Simulation summary

YNb$_{2}$Al$_{4}$ (I4/mmm, No. 139) by HSEsol (remark: without LO-TO splitting) -> highest Γ-point phonon frequency 393 1/cm
K$_{3}$RbHgP$_{2}$ (R3m, No. 160) by PET-MAD-S 1.6 (machine-learned potential) (remark: without LO-TO splitting) -> highest Γ-point phonon frequency 324 1/cm
Ga$_{4}$Al$_{4}$N$_{5}$As$_{3}$ (P3m1, No. 156) by PET-OMat-S (machine-learned potential) (remark: without LO-TO splitting) -> highest Γ-point phonon frequency 757 1/cm
C$_{14}$H$_{30}$Cl$_{2}$N$_{4}$O$_{8}$ (P1, No. 1), at 3 GPa by r2SCAN+D3(BJ) (remark: doubtful: the cell isn't fully relaxed; without LO-TO splitting) -> highest Γ-point phonon frequency 3503 1/cm
GaAlNSb (P2/m, No. 10) by PET-OMAD-S (machine-learned potential) (remark: without LO-TO splitting) -> highest Γ-point phonon frequency 794 1/cm
Mg$_{2}$Hg$_{2}$STe$_{3}$ (P3m1, No. 156) by DFT-PBEsol (remark: without LO-TO splitting) -> highest Γ-point phonon frequency 349 1/cm
MnFeS2 (P-4m2) by rev-vdW-DF2 (remark: doubtful; without LO-TO splitting) -> highest Γ-point phonon frequency 389 1/cm
Hf4NiPd7Al4 (P-43m) by MACE-MPA-0 (machine-learned potential) (remark: without LO-TO splitting) -> highest Γ-point phonon frequency 263 1/cm
Mn$_{2}$Fe$_{3}$Co$_{3}$ (R-3m, No. 166) by PET-OMat-S (machine-learned potential) (remark: without LO-TO splitting) -> highest Γ-point phonon frequency 290 1/cm
CaNbB$_{4}$ (P6/mmm, No. 191) by DFT-PBEsol (remark: without LO-TO splitting) -> highest Γ-point phonon frequency 795 1/cm
VSiCSn (Pmm2, No. 25) by PET-OMat-S (machine-learned potential) (remark: without LO-TO splitting) -> highest Γ-point phonon frequency 692 1/cm
RbKNaBi (P6$_{3}$mc, No. 186) by PET-MAD-S 1.6 (machine-learned potential) (remark: without LO-TO splitting) -> highest Γ-point phonon frequency 140 1/cm
YNi$_{3}$B$_{2}$ (P6/mmm, No. 191) by SevenNet-0 (machine-learned potential) (remark: without LO-TO splitting) -> highest Γ-point phonon frequency 544 1/cm
La$_{4}$SiGe$_{3}$ (Cm, No. 8) by DFT-PBEsol (remark: without LO-TO splitting) -> highest Γ-point phonon frequency 259 1/cm
Hf$_{7}$SiC$_{2}$N$_{2}$ (Pmm2, No. 25) by MACE-MPA-0 (machine-learned potential) (remark: without LO-TO splitting) -> highest Γ-point phonon frequency 504 1/cm
CH3N3O2Se (P-1) by rVV10 (remark: without LO-TO splitting) -> highest Γ-point phonon frequency 3096 1/cm
Mg$_{2}$SnTe$_{4}$ (I-42m, No. 121) by optPBE-vdW (remark: without LO-TO splitting) -> highest Γ-point phonon frequency 250 1/cm
Ti$_{4}$C$_{3}$As (R-3m, No. 166) by PET-OMAD-S (machine-learned potential) (remark: without LO-TO splitting) -> highest Γ-point phonon frequency 663 1/cm
Rh$_{6}$Pt (C2/m, No. 12) by DFT-PBEsol (remark: without LO-TO splitting) -> highest Γ-point phonon frequency 224 1/cm
Mg$_{4}$CdBeS$_{6}$ (P2/m, No. 10) by MACE-MPA-0 (machine-learned potential) (remark: without LO-TO splitting) -> highest Γ-point phonon frequency 528 1/cm
TiInF6 (R-3) by DFT (r2SCAN) (remark: without LO-TO splitting) -> highest Γ-point phonon frequency 598 1/cm
NaBeSb (P4/nmm, No. 129) by SevenNet-0 (machine-learned potential) (remark: without LO-TO splitting) -> highest Γ-point phonon frequency 367 1/cm
AuAg$_{4}$In (Cmmm, No. 65) by PET-OMat-S (machine-learned potential) (remark: without LO-TO splitting) -> highest Γ-point phonon frequency 145 1/cm
PbSrBiSbO$_{6}$ (F-43m, No. 216) by AM05 (remark: without LO-TO splitting) -> highest Γ-point phonon frequency 718 1/cm
Ti5Ni3 (Im-3m) by HSE12s (remark: without LO-TO splitting) -> highest Γ-point phonon frequency 241 1/cm
Ir$_{2}$BC$_{3}$ (Fmm2, No. 42) by hybrid DFT (HSE06) (remark: without LO-TO splitting) -> highest Γ-point phonon frequency 1341 1/cm
PtCoGeSi (P4mm, No. 99) by DFT-PBEsol (remark: without LO-TO splitting) -> highest Γ-point phonon frequency 373 1/cm
HfLi$_{4}$Zn (F-43m, No. 216) by PET-OMat-S (machine-learned potential) (remark: without LO-TO splitting) -> highest Γ-point phonon frequency 597 1/cm
Pb2ZrSnO6 (P4mm) by MACE-MPA-0 (machine-learned potential) (remark: without LO-TO splitting) -> highest Γ-point phonon frequency 683 1/cm
Fe$_{2}$Co$_{3}$Cu$_{3}$ (P-4m2, No. 115) by EAM (force field) (remark: without LO-TO splitting) -> highest Γ-point phonon frequency 293 1/cm
MoZn$_{12}$ (Im-3, No. 204) by DFT-PBEsol (remark: without LO-TO splitting) -> highest Γ-point phonon frequency 232 1/cm
W16AgAu (C2/m) by DFT-PBEsol (remark: without LO-TO splitting) -> highest Γ-point phonon frequency 210 1/cm